1. ZnO (P63mc) with In on 2.08% of the Zn sites (8.8×10²⁰ cm⁻³), periodic array of neutral dopants, at the undoped r2SCAN lattice, no spin-orbit coupling: LAK on r²SCAN geometries (remark: the same calculation in HSE06 missed its lab check) theoretical carrier-induced bandgap shift at matched electron density (undoped host, uniform neutralising background) -0.006 eV, absorption-edge upshift ΔE (undoped host + jellium, same electron concentration n) 1.136 eV, electron optical mass in the jellium-doped pure host at equal carrier density 0.438 m₀, unscreened ħω_p (undoped host, same electron count, jellium background) 1.67 eV
2. gas-phase reaction Ta(SiMe3)F4 → TaF4 + SiMe3: a collision-limit estimate on r²SCAN-D4//PBE0-D3(BJ) (remark: not checked against measurements) upper-limit estimate of log10(k_∞ / s⁻¹) at T = 200 °C -6.6, upper-limit estimate of log10(k_∞ / s⁻¹) at T = 300 °C -2.1, upper-limit estimate of log10(k_∞ / s⁻¹) at T = 400 °C 1.0
3. InGaZnO4 in a low-density amorphous state at 5.53 g/cm³, Ga atom (bonded to 4 O; 2.83 Å from the defect) at interstitial H (charge -1; as a hydroxyl; nearest metals Ga at 2.4 Å, In at 2.6 Å, In at 2.8 Å, Ga at 2.8 Å and In at 2.8 Å): LAK on r²SCAN geometries (remark: such values missed their lab check; a learned potential made the glass; the structure isn't a minimum in HSE06; metals trap two of the electrons, and in HSE06 such forms are almost never as stable as charge +1; includes a lasting rearrangement of the glass) quadrupole interaction constant C_Q of the ⁷¹Ga nucleus -10.7 MHz
4. Cu2O(100) with 5.6 bridging OH per nm² (a model of copper's native oxide) versus amorphous SiO2 with 4.1 OH per nm², initial uptake of bis(cyclopentadienyl)cobalt with no inhibitor, precursor at 10 Pa: transition-state theory on HSE06-D3(BJ)//r²SCAN+rVV10 (no better than guessing on published processes) (remark: r2SCAN+rVV10 missed its lab check on sticking probabilities; first steps on ideal surfaces, not a film's selectivity; one patch of a glass that a learned potential made; the slab has a lower form; this approach missed its lab check on selectivity) lg of the uptake rate on surface-oxidised Cu relative to that on SiO2, at 150 °C -5.1, lg of the uptake rate on surface-oxidised Cu relative to that on SiO2, at 250 °C -4.2, lg of the uptake rate on surface-oxidised Cu relative to that on SiO2, at 350 °C -3.5
5. reaction W((CH3)3CN)2(N(CH3)2)2* → W((CH3)3CN)2(N(CH3)2)* + N(CH3)2* on Si-terminated tetragonal WSi2(112): optB88-vdW//rev-vdW-DF2 (remark: the same calculation in rev-vdW-DF2 missed its lab check) transition-state energy relative to the adsorbed reactant 0.57 eV, saddle-point energy with respect to the gaseous reactant -2.34 eV
6. wurtzite Ga0.75Sc0.25N with Al on 16.7% of the cation sites, stress-free, one quasi-random Ga28Sc12Al8N48 cell: r2SCAN (remark: not checked against measurements) ε_⊥^S (static, E ⊥ c) 10.15, ε_zz (static, z ∥ c) at constant strain 12.44
7. gaseous GeO(OH)2, name: dihydroxooxogermanium: ωB97M-V without VV10//ωB97X-D3(BJ) μ 1.55 D
8. the reaction TiCpCl3(g) + 3 AlH3(N(CH3)3)(g) → TiAl(s) + AlCp(g) + AlCl3(g) + 3 N(CH3)3(g) + 9/2 H2(g): rev-vdW-DF2 (remark: this method missed its lab check, putting depositions too far uphill) reaction energy from total electronic energies 1.81 eV, reaction free energy at 200 °C with each gas at 1 bar -1.71 eV, reaction free energy at 300 °C with each gas at 1 bar -2.38 eV, reaction free energy at 400 °C with each gas at 1 bar -3.05 eV
9. step MoCl5* + Si* → MoCl4* + SiCl* on Mo5Si3(110) with Si termination: harmonic transition-state theory on r²SCAN+rVV10//rev-vdW-DF2 (remark: the same calculation in rev-vdW-DF2 missed its lab check on barriers; a bond is so stretched that an adsorbate may be little more than its pieces; further bonds break past the saddle) log10 k_b (s⁻¹ per site, unit coverages) at 300 °C -7.0
10. 4H-SiC (P63mc) with N on 2.78% of the C sites (1.3×10²¹ cm⁻³), periodic array of neutral dopants, site beside 4 Si (hexagonal), at the undoped r2SCAN lattice, site symmetry 3m, no spin-orbit coupling: r2SCAN (remark: not checked against measurements; another form is close in energy, and other methods may prefer it) scattering potential of the dopant for conduction electrons (product of cell volume and r.m.s. matrix element, wave vector change 0.79 Å⁻¹, 0.40 eV from the band edge) 15 eV Å³
11. gas-phase reaction GaCl2(NiPr2) → GaCl2(NHiPr) + propene: r²SCAN-D4//PBE0-D3(BJ) (remark: not checked against measurements) 298 K reaction enthalpy 67.8 kJ/mol
12. β-Si3N4(0001) surface with 6.0 NH2/nm² and 6.0 NH/nm², reaction N-WCl4* + NH3 → N-WCl3(NH2)* + HCl (co-reactant's ligand exchange; following N-H* + WCl5 → N-WCl4* + HCl; the grafted W is bonded to one N of the surface; one surface proton has also moved), slab model with a 1.50 nm² lateral cell: transition-state theory on ωB97M-V//r²SCAN+rVV10 (remark: r2SCAN+rVV10 missed its lab check on barriers; the products lie above the transition state) lg(r/s⁻¹) per free surface site, gas → TS, 1 Torr, 200 °C -2.1, lg(r/s⁻¹) per free surface site, gas → TS, 1 Torr, 300 °C -1.4, lg(r/s⁻¹) per free surface site, gas → TS, 1 Torr, 400 °C -1.0, log10 k_ads→TS (k in s⁻¹) at 100 °C -4.7, log10 k_ads→TS (k in s⁻¹) at 200 °C -1.2, log10 k_ads→TS (k in s⁻¹) at 300 °C 1.1